Within PW91, the point defect Sb_{P} (site 2 of 4) in InGa3P4 (#160) (1 in 16) is found to have a calculated largest gap near E_F of 0.625 eV and a calculated HOMO-LUMO gap of 0.625 eV.
Within MACE-MPA-0+D3(BJ) (machine-learned potential), the point defect H_{i}^0 in InGa3B2P6 (#156) (36-atom cell, from the pure elements) is found to have a defect formation enthalpy ΔH_f of -0.26 eV.